Simulation summary

1. Na3 Ni1 O2 in P4_2/mnm, ISPIN = 1: mBEEF (remark: doubtful: the average over energy may be far from the value at the Fermi level itself, and can even change the other way) density of states within about 0.4 eV of the Fermi energy 0.925 states/eV per atom
2. Mo2 Se2 Ta1 Te4 in P3m1: rev-vdW-DF2 ΔEf -0.43 eV/atom
3. As3 Cs1 O6 Zn1 in R3: DFT-LDA average electron effective mass 0.95 m_e
4. C3 Ga3 Sc1 in P6_3/mmc: DFT (PBEsol) bulk modulus 165 GPa
5. SnGe3C10 in R3m: PET-MAD-S 1.6 (machine-learned potential) cell volume per atom 9.7 A^3/atom
6. Al2 Ta1 Zn1 in P4/mmm: r2SCAN meta-GGA calculated band gap 0.00 eV
7. Sc2FeRu3C2P2 in Cm, +0.8% biaxial strain in the (100) plane: DFT-LDA density of states within about 0.2 eV of the Fermi energy 0.401 states/eV per atom
8. Ag2 Al1 Ga1 Ge1 O6 in C2: DFT (PBEsol) threshold energy for strong absorption (10 per micrometer) 3.939 eV, R(589 nm) 14.36 %, n at 589 nm 2.221, extinction coefficient at 589 nm 0.002, n at 193 nm 1.676, extinction coefficient at 193 nm 1.024
9. C4H8N2Te4 in C2/m: rVV10 cell volume per atom 16.5 A^3/atom
10. ordered Sn2.5Si0.5N4 in R-3m: AM05 calculated minimum direct energy gap 0.462 eV
11. As2S3 in P-1, +1% uniaxial strain along [010]: sX-LDA calculated band gap 2.40 eV [lab value: unstrained As2S3 (amorphous): optical gap = 2.22 eV]
12. Al8 Pt6 Si1 in R-3, in the Pt6Ga8Si lattice: SCAN+rVV10 density of states within about 0.4 eV of the Fermi energy 0.183 states/eV per atom
13. Hf2VSe3Te3 in P3m1: SevenNet-l3i5 (machine-learned potential) (remark: doubtful: it includes the strain energy of another functional's geometry) ΔEf -0.85 eV/atom
14. In3 Ru7 in C2/m: HSE12s cell volume per atom 15.1 A^3/atom
15. Ag1 Au1 Cs2 Te2 in P-6m2: r2SCAN meta-GGA min. optical phonon freq. at Γ (imag. as negative) 30.83 cm-1
16. Co2 Mo1 Ni1 O6 in R3: DFT (PBEsol) cell volume per atom 9.5 A^3/atom
17. Cu3 Pt2 in R-3m, in the Co2Cu3 lattice: HSE12s density of states within about 0.2 eV of the Fermi energy 0.273 states/eV per atom
18. CoPd5 in Cmmm: PET-OMat-S (machine-learned potential) cell volume per atom 14.7 A^3/atom
19. Cd3 Ga3 Ge2 Pt1 in P-62m: r2SCAN meta-GGA cell volume per atom 19.1 A^3/atom
20. Br4 Cl2 Cs2 S1 in I4/mmm, in the Cs2SeCl2Br4 lattice: LC-ωPBE calculated minimum direct energy gap 7.225 eV
21. C3H3BrN2S3 in P2_1/m: r2SCAN+rVV10 directionally averaged hole effective mass (harmonic mean) 2.373 m_e
22. S2 Sn1 in Fd-3m: SevenNet-l3i5 (machine-learned potential) ΔEf -0.37 eV/atom [lab value: S2 Sn1 (berndtite, P-3m1): formation enthalpy = -36.7 kcal/mol, or -0.53 eV/atom]
23. Nb3 Se8 Ti1 in P-3m1, in the TiNb3S8 lattice: DFT-LDA density of states within about 0.4 eV of the Fermi energy 0.484 states/eV per atom
24. CsGeBiI6 in P312: r2SCAN meta-GGA average electron effective mass 0.65 m_e